DFT results

Crystal & Symmetry & Theory & Spontaneous polarisation [μC/cm²] \\
\hline
hexagonal FeLi₃Si₂O₇ & P6₃ & r²SCAN, at 0 K, by one route & 5.4 \\